With HSE06, we obtain for neutral Se_S (site 2 of 2) in ordered CdS0.6Se0.4 (C2, No. 5) (30 atoms/cell) a mean outward NN displacement Δr around the defect of 0.086 Å and a maximum host-atom displacement of 0.087 Å.

With r²SCAN, we obtain for neutral Va_Sb (site 2 of 4) in In3Ga4Sb7 (I-4m2, No. 119) (28 atoms/cell) a mean outward NN displacement Δr around the defect of -0.239 Å and a maximum host-atom displacement of 0.877 Å.

Calculations on neutral Va_In in Y5Ag2In (I4/mcm, No. 140) (32 atoms/cell) with r²SCAN yield a mean outward NN displacement Δr around the defect of 0.071 Å and a maximum host-atom displacement of 0.146 Å.

Calculations on neutral Hf_Pd in MgHf3Pd4 (P4/mmm, No. 123) (32 atoms/cell) with r²SCAN yield a mean outward NN displacement Δr around the defect of 0.017 Å and a maximum host-atom displacement of 0.162 Å.

With r²SCAN, we obtain for a neutral O vacancy (site 8 of 8) in LiLa3Ti4O12 (Cm) (40-atom cell) a mean outward NN displacement Δr around the defect of 0.083 Å and a maximum host-atom displacement of 0.232 Å.

Calculations on a neutral Sb vacancy in Sn2Sb2Se5 (P-3m1) (36-atom cell) with r²SCAN+rVV10 yield a mean outward NN displacement Δr around the defect of 0.062 Å and a maximum host-atom displacement of 0.239 Å.

Calculations on neutral Va_O (next to 1 Hf and 2 Sn) in HfSnO4 (P-421m, No. 113) (24 atoms/cell) with r²SCAN yield a mean outward NN displacement Δr around the defect of -0.053 Å and a maximum host-atom displacement of 0.256 Å.

With r²SCAN, we obtain for neutral Pt_Cu in Nb5Pt4Cu (P4/mmm, No. 123) (40 atoms/cell) a mean outward NN displacement Δr around the defect of 0.023 Å and a maximum host-atom displacement of 0.042 Å.